DFT results

r2SCAN with semicore states predicts that an O atom (bonded to 2 In and 1 Ga at 1.85 to 2.19 Å) in amorphous InGaZnO₄ quenched at 3 K/ps (non-defective cell, melt-quench realization 1) (remark: such values missed their lab check; a learned potential made the glass) has a ¹⁷O quadrupolar coupling constant C_Q of 3.74 MHz.